Q: What does PET-OMat-S+D3(BJ) (machine-learned potential) give for In$_2$GaAlS$_6$ (R3)?
A: The elastic tensor component C$_{44}$ is 19.61 GPa, the frequency of the highest optical mode at Γ in the computed cell is 365.6 cm-1, the ΔH$_{mix}$ relative to Ga$_3$AlS$_6$ (R3) and In$_3$AlS$_6$ (R3) is 11.74 meV atom⁻¹, the isotropic Poisson ratio (VRH) is 0.348, the speed of sound (longitudinal, polycrystalline) is 5.190 km s⁻¹ and the shear sound speed (polycrystalline) is 2.504 km s⁻¹.

Task: estimate the r²SCAN result for a (110)-oriented HfSi$_2$C$_3$ surface (Cmc2$_1$) (5.0 Å thick film).
Answer: surface energy per unit area 2.27 J/m2

Task: estimate the PBE result for a (110)-oriented fcc Ca surface (9.6 Å thick film).
Answer: average DOS within approximately ±0.2 eV of the Fermi level 1.464 states/eV per atom

Q: What does PBE give for Sn$_2$GeC$_2$Si$_7$ (Cm) (remark: doubtful: the cell and its end members may not have kept one structure)?
A: The ΔH$_{mix}$ relative to Sn$_2$Ge$_3$Si$_7$ (Cm) and Sn$_2$C$_3$Si$_7$ (Cm) is 116.0 meV atom⁻¹.